The reaction B-N + NH3 → B-NH2 + H-N of one molecule with one B-N bond in amorphous SiBCN with 8% H (modelled as Si28B24N54C8H10) (at one 1.45 Å bond picked as typical, with the attacked B bonded to 2 N and 1 C, and the leaving N to 1 B and 2 Si at angles of 104° and 116° to the bond) was studied in rev-vdW-DF2 on r2SCAN+rVV10 geometries (remark: barely checked against measurements; the glass is a bond-switching model; this glass's gap and easiest reactions may be those of defects; probably about 0.2 eV too low, to judge by coupled cluster on molecules; the attacked bond doesn't fully break), where its transition-state energy (relative to the free gas and the empty glass) equals 2.06 eV.
An O atom (neighbours In at 2.10 Å (which has 5 O), In at 2.12 Å (6 O), Zn at 2.13 Å (5 O), In at 2.14 Å (6 O)) in amorphous indium gallium zinc oxide with an atomic ratio of In:Ga:Zn = 5:1:3 (pristine, quenched model 4, 1 eV broadening, energies calibrated against the measured ZnO peak) was studied in r2SCAN with half a core hole (remark: not checked against measurements; a learned potential made the glass), where its peak cross-section of the O K-edge absorption (1st of 2 peaks) equals 1.20 Mb and its peak cross-section of the O K-edge absorption (2nd of 2 peaks) equals 1.05 Mb.
the bimolecular gas-phase exchange IrCl3 + Si2H6 → IrHCl2 + SiH3SiH2Cl was studied in transition-state theory with Eckart tunneling on CCSD(T)//ωB97X-D3(BJ) (remark: not checked against measurements; in ωB97M-V at 300 °C it's limited by collisions, so only an upper bound; overstated, as the saddle lies below the reactants; strong spin-orbit coupling is left out; its basis overbinds saddles with such heavy atoms, so the barrier is probably too low), where its log10 of the rate constant in cm³ molecule⁻¹ s⁻¹ (100 °C, high-pressure limit) equals -9.5, its log10 of the rate constant in cm³ molecule⁻¹ s⁻¹ (200 °C, high-pressure limit) equals -9.5, its log10 of the rate constant in cm³ molecule⁻¹ s⁻¹ (300 °C, high-pressure limit) equals -9.4 and its log10 of the rate constant in cm³ molecule⁻¹ s⁻¹ (400 °C, high-pressure limit) equals -9.4.
Within r2SCAN+rVV10, tetragonal (P42/nmc) ZrO2 with Gd on 3.12% of the cation sites and Nb on 3.12% of the cation sites (stress-free, one quasi-random Zr30GdNbO64 cell) (remark: not checked against measurements) is found to have a shortest edge of the pseudocubic cell of 5.088 Å, a middle edge of the pseudocubic cell of 5.093 Å and a longest edge of the pseudocubic cell of 5.211 Å.
NiB in Cmcm was studied in r2SCAN + Boltzmann transport (remark: this method missed its lab check), where its phonon-limited resistivity at 673 K (along a) equals 31.6 μΩ cm, its phonon-limited resistivity at 673 K (along b) equals 25.4 μΩ cm, its phonon-limited resistivity at 673 K (along c) equals 21.9 μΩ cm and its phonon-limited resistivity at 673 K (averaged over directions) equals 25.7 μΩ cm.
Within r2SCAN, an added oxygen atom in amorphous W2C (in one cell, at the most stable site, with nearby atoms W 2.07, W 2.08, W 2.12, W 2.14, W 2.19 Å away, without zero-point energy) (remark: not checked against measurements; a learned potential made the glass) is found to have a solution energy at the most stable site (per atom, from triplet O2 gas) of -2.16 eV.
A free-standing 1.9 nm thick (10-10) film of Os in P63/mmc (16 atomic layers, both faces Os-terminated and cut 0.79 Å above the next layer) was studied in r2SCAN (remark: magnetic here, unlike the bulk, perhaps spuriously; functionals differ widely on its moments), where its density of states at the Fermi level equals 0.746 states/(eV atom).
Within HISS + transition-state theory with a kT/h prefactor, a Si dangling bond (backed by two Si and one O) near the interface of HfO2 on Si(001) (0.6 Å into the Si from interface 2, the lower (001) face of Si against HfO2, total charge 0, reaction: Si• + NH3 → Si-NH2 + H) (remark: one path at one site in one model; the bonds that change differ from those named; the released atom ends up bonded, not free; not checked against measurements) is found to have a log10 of the zero-point-corrected reverse rate per second (at 125 °C) of 5.1 and a log10 of the zero-point-corrected reverse rate per second (at 400 °C) of 8.5.
Within r2SCAN+rVV10 on rescaled rev-vdW-DF2 geometries, one P atom filling a single Si vacancy 3.8 Å beneath the Co/Si-terminated (110) facet of CoSi2 (remark: the same calculation in rev-vdW-DF2 missed its lab check on pure metals) is found to have a substitution energy (P taken from gaseous PH3 minus 3/2 H2, Si returned to solid Si) of -0.11 eV.
The etch step (*Si)2(*SiI)SiI + I2(g) → (*Si)(*SiI)SiI2 + *SiI (I2 breaking the Si-Si back bond) on Si(100)-(2×1), with one I on each dimer atom (1.18 nm² cell) was studied in HSE06-D3(BJ)//r2SCAN+rVV10 (remark: r2SCAN+rVV10 missed its lab check on barriers; a higher saddle may lie on the way; a lower path may exist; includes the strain of a crowded layer), where its activation barrier (from the adsorbed state) equals 2.49 eV, its transition-state energy (relative to the separated reactants) equals 2.08 eV and its reverse barrier (from an intermediate) equals 0.63 eV.
Within PBE0-D3(BJ)/SMD//B3LYP-D4, the aqueous reaction with reactants HCl and Si(OH)2(GeH3)2 and products SiCl(OH)2(GeH3) and GeH4 (1 M undissociated species in pure water, implicit solvent only) (remark: checked against only a few measurements) is found to have a Gibbs energy of reaction at 25 °C of -94.7 kJ/mol.
Cl-for-Ru substitution at the Σ9 (221)[1-10] STGB of CsCl-type RuAl (1 solute atom per 0.80 nm²) was studied in PBEsol (remark: not checked against measurements; the solute relaxes over 1 Å off that site), where its segregation energy from a substitutional site in bulk RuAl (negative if bound) (most stable site) equals -1.67 eV.